{"compound": "CsRb2KH4", "space_group": "P4/mmm", "system": "-1.5% biaxial strain in the (001) plane", "method": "DFT-r2SCAN", "wavenumber of the lowest-lying optical phonon at the Brillouin zone centre (negative if imaginary) [cm⁻¹]": 38.82}
{"compound": "rhombohedral LaCl2Br", "space_group": "R-3m, No. 166", "method": "HSE06+D3", "wavenumber of the lowest-lying optical phonon at the Brillouin zone centre (negative if imaginary) [cm⁻¹]": 38.07}
{"compound": "triclinic Ag2HgBr2I2", "space_group": "P1, No. 1", "method": "DFT-PBEsol", "wavenumber of the lowest-lying optical phonon at the Brillouin zone centre (negative if imaginary) [cm⁻¹]": 25.26}
{"compound": "monoclinic AgGaSeTe", "space_group": "Cc, No. 9", "system": "at 3 GPa", "method": "DFT-PBEsol", "wavenumber of the lowest-lying optical phonon at the Brillouin zone centre (negative if imaginary) [cm⁻¹]": 16.62}